DFT results

At the HSE06@PBE level, a (11$\bar{2}$0)-oriented HgZnSSe surface (P3m1, #156) (4.1 Å slab) shows a calculated E$_{gap}$ of 3.03 eV. According to PBEsol, CdSnSb$_{2}$ (P3m1, #156) has a DOS near E$_{F}$ (about ±0.2 eV) of 0.268 states/eV per atom, an avg. Fermi velocity v$_{F}$ of 3.569 10⁵ m/s, a Hill shear modulus of 10.92 GPa, a polycrystalline Young's modulus (Hill) of 30.11 GPa, a C$_{11}$ of 58.69 GPa and a C$_{12}$ of 43.13 GPa. At the PET-MAD-S 1.6 (machine-learned potential) level, Zr at the Y position (10-fold site) in Y$_{5}$Ir$_{3}$ (P4/ncc, #130) (substitution level 1/20) shows a substitution energy of -0.16 eV. At the HSE06@PBE level, the (010) surface of K2Au2GeSe4 (Fddd) (14.0 Å film) shows a calculated E$_{gap}$ of 2.21 eV.